Computed values

formula; symmetry; system; theory; remark; result
ZrCoNiZn; #216; -0.5% uniaxial strain parallel to [111]; HSE06; without LO-TO splitting; highest Γ-point phonon frequency 235 1/cm
Ge2STe; #8; (100) in-plane biaxial strain of +1%; PBEsol; -; "unit-cell parameter a 7.082 Å; lattice parameter b 4.020 Å; length of lattice vector c 6.867 Å; volumetric mass density 5.503 g cm⁻³; mean NN distance 2.596 Å; shortest Ge–neighbor distance in the first coordination shell 2.492 Å"